antipolar o-HfO₂ (Pbca) with 6.25% of cation sites occupied by Sc and 6.25% by P, zero stress, one Hf₂₈Sc₂P₂O₆₄ special quasirandom structure (SQS) | r2SCAN+rVV10 | mean Bader net atomic charge on scandium 2.13 e | mean Bader net atomic charge on hafnium 2.73 e | mean Bader net atomic charge on phosphorus 3.83 e | mean Bader net atomic charge on oxygen -1.38 e